DFT results

PBEsol (partly with r²SCAN force constants) + T-matrix and Boltzmann transport gives a scandium-on-silicon substitution (Sc_Si) in 4H-SiC (4H structure, k site of the Si sublattice, defect charge -1, 1e20 defects per cm³, phonon-carrier scattering excluded, isotropic average) (remark: the same calculation in r2SCAN missed its lab check on dopants that give free carriers; the defect's scattering is probably a little low; from a small supercell, whose images affect the defect strongly) a κ_lat at 300 K with the defect modeled as a pure force-constant perturbation of 230 W m-1 K-1.